Calculated properties

Task: estimate the LAK on r2SCAN geometries result for an O atom (bonded to 1 In, 1 Ga and 1 Zn; 2.52 Å from the defect) at interstitial H (charge +1; as a hydroxyl; nearest metals Zn at 2.2 Å, Ga at 2.4 Å, Zn at 2.6 Å, Zn at 2.7 Å and In at 2.7 Å) in InGaZnO4 (amorphous, quench rate = 270 K/ps) (remark: such values missed their lab check; a learned potential made the glass).
Answer: quadrupole coupling C_Q of ¹⁷O 6.28 MHz